DFT results

The reaction AlBr2* + F* + HBr(g) → AlBr3* + HF(g) at a top Al atom (originally bonded to 3 F and 3 O) on fluorinated α-Al2O3(0001), with 10.2 F per nm² (in a rebuilt form of the surface, 1.37 nm² cell) was studied in HSE06-D3(BJ)//r²SCAN+rVV10 (remark: not checked against measurements; a state may be metastable; the starting site has a lower form; the surface has many rebuilt forms, and lower ones may exist), where its ΔE_uptake of the ligand equals 0.23 eV.